DFT results

Compound & Theory & Remark & Thermochemical onset at 0 K [eV] \\
\hline
gas-phase ion-pair formation e⁻ + SiMe3(tBu) → SiMe2(tBu)⁺ + CH3⁻ + e⁻ & ωB97M-V//ωB97X-D3(BJ) & not checked against measurements & 9.88 \\